Computed values

Crystal  System  Method  Remark  A<sub>iso</sub>(¹³⁹La) [MHz]  Lanthanum-139 axial hyperfine parameter b (with A∥ = a + 2b) [MHz]
hexagonal La<sub>2</sub>O<sub>3</sub>  Sb substitutional on La (Sb<sub>La</sub>), charge +1, spin 1/2, about C3v symmetry, nucleus: La with 7 O at 2.40 to 2.75 Å, 5.65 Å from the atom with the most spin, mean of 3 alike  DD-PBE0 on HSE06 geometries  this charge is never the stable one; the isotropic part lacks core polarization  9.85  1.51